Computed values

According to DD-RSH-CAM, a rhodium-for-titanium substitution in cubic perovskite strontium titanate has a distance from the Rh atom to its nearest neighbour, O (charge 0) of 1.95 Å, a displacement of the Rh atom from the lattice site (charge 0) of 0.00 Å, a distance from the Rh atom to its nearest neighbour, O (charge -1) of 2.02 Å and a displacement of the Rh atom from the lattice site (charge -1) of 0.00 Å.